DFT results

At the rev-vdW-DF2 level, AlCpI adsorbed on Al-terminated NiAl(100) (remark: this method missed its lab check; an adsorbate's ring lies on the surface, and has nearly left its metal; some starts fell apart, so it may be short-lived) shows an E_form using solid Al and CH₄, HI and H₂ gases as references of 2.18 eV.